Calculated properties

* MnPd4Al5 (P4/mmm): r2SCAN magnetization M 0.34 Bohr magnetons per atom
* Ni3Si (Pm-3m), Ru substituting for Si, 1 in 8: r2SCAN DOS within ~0.4 eV of E_F 0.667 states/eV per atom, electron spin polarization in an energy window around E_F -21.43 %, total magnetization of the cell 6.022 μB, maximum site-projected spin moment 1.678 μB
* tetragonal YbNi₂Ge₂ (I4/mmm, No. 139), (100) facet, thickness t = 6.0 Å: PBEsol (remark: doubtful) DOS within ~0.2 eV of E_F 1.407 states/eV per atom
* orthorhombic Ti₃V (Cmcm, No. 63), (110) facet, thickness t = 10.8 Å: WC DOS within ~0.2 eV of E_F 1.442 states/eV per atom